First-principles data

With HISS, we obtain for O-vacancy defect in a-In-Ga-Zn-O of metal composition In:Ga:Zn = 1:3:2 (atomic) (electron chemical potential at the CBM, 32 sampled sites that can bind excess electrons) (remark: a learned potential made the glass; not checked against measurements) a sites stable in the 0 charge state, as a share of all sites of 91 % and a sites stable in the +2 charge state, as a share of all sites of 9 %.
With DD-PBE0, we obtain for an O vacancy holding two H in amorphous Ga-Zn oxide (Ga:Zn = 1:2) (7 sampled sites that can trap electrons, Fermi level at the conduction band minimum) (remark: a learned potential made the glass; not checked against measurements) a sites stable in the 0 charge state, as a share of all sites of 100 %.